Computed values

Formula & System & Theory & Remark & Result \\
\hline
the reaction Si2Cl6* → 2 SiCl3* on Si-terminated tetragonal MoSi2(112) precovered with 3.0 (Cp) per nm² & 1.65 nm² cell & harmonic transition-state theory on optB88-vdW//rev-vdW-DF2 & the same calculation in rev-vdW-DF2 missed its lab check on clean surfaces' barriers; the surface itself rearranges; the layer rearranges into a higher form than its reference, and a lower one may exist; the search may have missed a lower arrangement of the layer; DFT didn't follow the whole path; may be too fast, as any rise to the separated fragments isn't counted; further bonds break past the saddle & log10(k_f/s⁻¹) at 200 °C -8.0; log10(k_f/s⁻¹) at 300 °C -4.5; log10(k_f/s⁻¹) at 400 °C -2.1; log₁₀ of the reaction probability per gas-surface collision at 300 °C, without blocking by the layer -14.4 \\
reaction Ru(C2H5)Cp(CO)* → Ru(C2H5)(CO)* + (Cp)* on Ru(10-11) & - & harmonic transition-state theory on r²SCAN+rVV10//rev-vdW-DF2 & the same calculation in rev-vdW-DF2 missed its lab check on barriers; a bond is so stretched that an adsorbate may be little more than its pieces; only an estimate, as no saddle converged & log10(k_f/s⁻¹) at 200 °C 11.5; log10(k_f/s⁻¹) at 300 °C 11.7; log10(k_f/s⁻¹) at 400 °C 11.8 \\
conversion of surface-bound SiH4 to surface-bound SiH3 and one H adatom on Mo(321) with acac preadsorbed at an areal density of 1.8 nm⁻² & 1.67 nm² cell, acac: acetylacetonate & harmonic transition-state theory on optB88-vdW//rev-vdW-DF2 & the same calculation in rev-vdW-DF2 missed its lab check on clean surfaces' barriers; an adsorbed state may be short-lived; it may split as it lands; the layer has a lower arrangement that the search missed & log10(k_f/s⁻¹) at 200 °C 12.8; log10(k_f/s⁻¹) at 300 °C 12.8; log10(k_f/s⁻¹) at 400 °C 12.8 \\
dissociation of adsorbed Al(CH3CH(CH2)CH3)F into adsorbed AlF and CH3CH(CH2)CH3 on Al-terminated NiAl(100) & - & harmonic transition-state theory on r²SCAN+rVV10//rev-vdW-DF2 & the same calculation in rev-vdW-DF2 missed its lab check on barriers; the saddle has no imaginary mode on a rigid slab; the barrier may be too low, as DFT didn't follow the whole path & log10(k_f/s⁻¹) at 200 °C 8.1; log10(k_f/s⁻¹) at 300 °C 8.8; log10(k_f/s⁻¹) at 400 °C 9.4; log10 of the reverse reaction rate per site in s⁻¹ at unit coverages and 300 °C 5.4 \\
reaction Ni(Me-amd)2* → Ni(CH3NC(CH3)NCH2)(Me-amd)* + H* on Ni/Si-terminated NiSi(111) precovered with 5.2 Cl per nm² & 1.54 nm² cell, Me-amd: N,N'-dimethylacetamidinate & harmonic transition-state theory on r²SCAN+rVV10//rev-vdW-DF2 & the same calculation in rev-vdW-DF2 missed its lab check on clean surfaces' barriers; the layer rearranges into a higher form than its reference, and a lower one may exist; the search may have missed a lower arrangement of the layer; may be too fast, as any rise to the separated fragments isn't counted & log10(k_f/s⁻¹) at 200 °C 3.4; log10(k_f/s⁻¹) at 300 °C 5.1; log10(k_f/s⁻¹) at 400 °C 6.3; log₁₀ of the reaction probability per gas-surface collision at 300 °C, without blocking by the layer 0.0 \\
SiH2Cl–H bond-breaking step SiH3Cl* → SiH2Cl* + H* on Si-terminated t-WSi2(112) with 4.0 N(CH3)2 nm⁻² preadsorbed & slab cell with a surface area of 1.24 nm² & harmonic transition-state theory on rev-vdW-DF2 & this method missed its lab check on clean surfaces' barriers & log10(k_f/s⁻¹) at 200 °C 4.6; log10(k_f/s⁻¹) at 300 °C 5.8; log10(k_f/s⁻¹) at 400 °C 6.7; log10 of the reverse reaction rate per site in s⁻¹ at unit coverages and 300 °C 1.7; log₁₀ of the reaction probability per gas-surface collision at 300 °C, without blocking by the layer -7.0 \\
decomposition of adsorbed Rh(acac)3 to adsorbed Rh(acac)2 and adsorbed acetylacetonate on the rhodium (211) surface precovered with 5.6 oxygen atoms per square nanometer & 1.78 nm² cell, acac: acetylacetonate & harmonic transition-state theory on rev-vdW-DF2 & this method missed its lab check on clean surfaces' barriers; DFT didn't follow the whole path; may be too fast, as any rise to the separated fragments isn't counted & log10(k_f/s⁻¹) at 200 °C 2.3; log10(k_f/s⁻¹) at 300 °C 4.4; log10(k_f/s⁻¹) at 400 °C 5.8 \\
the reaction Al(N(CH3)2)3* → Al(N(CH3)2)2* + N(CH3)2* on Al/Cu-terminated θ-CuAl2(101) & - & harmonic transition-state theory on rev-vdW-DF2 & this method missed its lab check on barriers & log10(k_f/s⁻¹) at 200 °C 8.3; log10(k_f/s⁻¹) at 300 °C 9.1; log10(k_f/s⁻¹) at 400 °C 9.7; log10 of the reverse reaction rate per site in s⁻¹ at unit coverages and 300 °C 9.2; base-10 logarithm of the reactive sticking coefficient at 300 °C 0.0 \\
reaction Hf(N(CH3)2)2(NH3)(Cp)* → Hf(N(CH3)2)2(Cp)* + NH3* on Hf/N-terminated HfN(100) & - & harmonic transition-state theory on RPBE//rev-vdW-DF2 & - & log10(k_f/s⁻¹) at 200 °C 13.0; log10(k_f/s⁻¹) at 300 °C 13.1; log10(k_f/s⁻¹) at 400 °C 13.1; log10 of the reverse reaction rate per site in s⁻¹ at unit coverages and 300 °C 1.1 \\
the reaction Ir(acac)3* + H* → Ir(acac)2* + Hacac* on Ir(211) precovered with 5.5 H per nm² & 1.82 nm² cell, Hacac: acetylacetone (enol), acac: acetylacetonate & harmonic transition-state theory on RPBE//rev-vdW-DF2 & the barrier may be too high, as the path starts above the reactants' lowest state; the path may rise further; only an estimate, as no saddle converged; may be too fast, as any rise to the separated fragments isn't counted & log10 of the site-normalized forward rate constant in s⁻¹ at unit coverages, 200 °C -18.7; log10 of the site-normalized forward rate constant in s⁻¹ at unit coverages, 300 °C -13.5; log10 of the site-normalized forward rate constant in s⁻¹ at unit coverages, 400 °C -9.7 \\
the reaction SiHCl3* → SiHCl2* + Cl* on Ru/Si-terminated CsCl-type RuSi(110) precovered with 7.2 Cl per nm² & 0.97 nm² cell & harmonic transition-state theory on RPBE//rev-vdW-DF2 & the surface itself rearranges; the layer rearranges into a higher form than its reference, and a lower one may exist; DFT didn't follow the whole path; the reactant is unbound in this method, so this means little & log10(k_f/s⁻¹) at 200 °C -17.6; log10(k_f/s⁻¹) at 300 °C -12.5; log10(k_f/s⁻¹) at 400 °C -9.0 \\
elementary step Al(CH3)2(Cp)* -> Al(CH3)2* + (Cp)* on the Al/Ru-terminated RuAl(110) slab & - & harmonic transition-state theory on rev-vdW-DF2 & this method missed its lab check on barriers; an adsorbate's ring lies on the surface, and has nearly left its metal; further bonds break past the saddle & log10(k_f/s⁻¹) at 200 °C 9.5; log10(k_f/s⁻¹) at 300 °C 10.3; log10(k_f/s⁻¹) at 400 °C 10.9 \\
Al(CH3)2F* → Al(CH3)2* + F* on the Al-terminated Ni2Al3(10-11) surface & - & harmonic transition-state theory on optB88-vdW//rev-vdW-DF2 & the same calculation in rev-vdW-DF2 missed its lab check on barriers & log10(k_f/s⁻¹) at 200 °C 7.3; log10(k_f/s⁻¹) at 300 °C 8.3; log10(k_f/s⁻¹) at 400 °C 9.0; log10 of the reverse reaction rate per site in s⁻¹ at unit coverages and 300 °C 10.9; base-10 logarithm of the reactive sticking coefficient at 300 °C 0.0 \\
reaction SiH2I2* → SiH2I* + I* on Si-terminated MnP-type RhSi(011) (axes b < a < c) precovered with 4.4 PF3 per nm² & slab cell with a surface area of 1.58 nm² & harmonic transition-state theory on optB88-vdW//rev-vdW-DF2 & the same calculation in rev-vdW-DF2 missed its lab check on clean surfaces' barriers & log10(k_f/s⁻¹) at 200 °C -1.4; log10(k_f/s⁻¹) at 300 °C 0.9; log10(k_f/s⁻¹) at 400 °C 2.6; log10 of the reverse reaction rate per site in s⁻¹ at unit coverages and 300 °C -0.2; log₁₀ of the reaction probability per gas-surface collision at 300 °C, without blocking by the layer -11.7 \\
SiF3I(a) → SiF3(a) + I(a) on CoSi2(110)-Co/Si & - & harmonic transition-state theory on RPBE//rev-vdW-DF2 & the reactant is unbound in this method, so this means little & log10(k_f/s⁻¹) at 200 °C 7.2; log10(k_f/s⁻¹) at 300 °C 8.1; log10(k_f/s⁻¹) at 400 °C 8.8 \\
the reaction CH2OH* → CHOH* + H* on Si-terminated ZrSi2(021) (axes c < a < b) & - & harmonic transition-state theory on rev-vdW-DF2 & this method missed its lab check on barriers & log10(k_f/s⁻¹) at 200 °C 1.7; log10(k_f/s⁻¹) at 300 °C 3.6; log10(k_f/s⁻¹) at 400 °C 4.9; log10 of the reverse reaction rate per site in s⁻¹ at unit coverages and 300 °C 6.3 \\